orthorhombic CuS (space group Cmcm), (100) surface, ending in CuS over CuS / r2SCAN / surface energy: 0.5 J m-2
strontium copper zinc oxide Sr9Cu2Zn4O14 (space group #12), (2 0 -1)-oriented surface, O-terminated, with O and Sr beneath / r2SCAN / surface energy: 1.1 J m-2
titanium sulfide TiS (space group #194), (10-10)-oriented surface, S-terminated, with 2 Ti beneath / r2SCAN / surface energy: 1.2 J m-2
δ′-O3SiSr(0 0 1), O-terminated, with SrO beneath / r2SCAN / surface energy: 0.9 J m-2
CaO10S3(0 1 0) (space group #14), terminated by O (out of SO), with O, O, S (out of SO) and SO beneath / r2SCAN / surface energy: 0.2 J m-2
alpha'-O4SiSr2(1 0 0), terminated by a half layer of Sr2O2, with Sr, O, 2 O, Si, Si, 2 O, O, Sr and Sr2O2 beneath / r2SCAN / surface energy: 1.1 J m-2
lanthanum bismuth oxide La4Bi2O (space group #139), (0 0 1)-oriented surface, La-terminated, with Bi beneath / r2SCAN+rVV10 / surface energy: 0.6 J m-2
Y3HfRh4 intermetallic (space group #123), (0 0 1)-oriented surface, terminated by a half layer of Y, with Rh beneath / r2SCAN / surface energy: 1.7 J m-2